DFT results

[HSE06@PBE] Mg2PI [P3m1]: calculated Eg (direct) = 1.991 eV
[DFT (PBEsol)] GeSiO4 [P2_1], at a pressure of 8 GPa: calculated Eg (direct) = 4.478 eV
[HSE06@PBE] PF5 [I4/m]: calculated Eg (direct) = 8.569 eV
[HSE06@PBE] KHF2 [I4/mcm], biaxial ε∥ = +1.2%, (110) plane: calculated Eg (direct) = 9.675 eV